DFT results

According to r2SCAN+rVV10, Y<sub>2</sub>C electride (calculated at 300 K) has a lattice component of thermal conductivity (κ<sub>l</sub>) of 18 W/(m·K), a lattice contribution to thermal conductivity in the isotopically pure limit of 18 W/(m·K), a lattice thermal conductivity including grain-boundary scattering (100 nm grains) of 10 W/(m·K), a lattice heat diffusivity of 11 mm²/s, an isochoric volumetric heat capacity of 1.60 MJ/(m³ K) and a heat-capacity-weighted anharmonic linewidth (% of frequency) of 1.9.

At the r2SCAN+U level, Ba2 F1 Fe1 O3 (P4/nmm, tetragonal) (calculated at 300 K) shows a lattice component of thermal conductivity (κ<sub>l</sub>) of 4.1 W/(m·K), a lattice contribution to thermal conductivity in the isotopically pure limit of 4.1 W/(m·K), a lattice thermal conductivity including grain-boundary scattering (100 nm grains) of 3.0 W/(m·K), a lattice heat diffusivity of 1.8 mm²/s, an isochoric volumetric heat capacity of 2.27 MJ/(m³ K) and a heat-capacity-weighted anharmonic linewidth (% of frequency) of 3.0.